Compound, Symmetry, Case, Functional, Remark, Hole eff. mass (directional harmonic avg.) [m_0], experiment
MgZnMo2O8, P2, -, DFT-PBEsol, doubtful, 2.283, -
C18H12, "C2/c, No. 15", at 1.5 GPa, rVV10, -, 1.628, -
C4H5F2NO2, "P21/c, No. 14", -, r2SCAN+D3(BJ), doubtful, 7.878, -
21R-SiC, -, at 8 GPa, DFT-PBEsol, -, 0.642, "SiC (α, P63mc) at ambient pressure: hole mass = 1 m_e (weighted average)"
wurtzite GaAs, -, -, MS2, -, 0.135, "GaAs (zinc blende, F-43m): hole mass = 0.5 m_e"
PtCs2TeO6, "P-3m1, No. 164", -, DFT-r2SCAN, doubtful, 6.038, -
C6H9N3S2, "P21, No. 4", at 1.5 GPa, PBEsol+D3(BJ), -, 4.126, -
La2LiO3H, "Immm, No. 71", +4.5% shear strain between [100] and [010], MS-PBEl, -, 0.971, -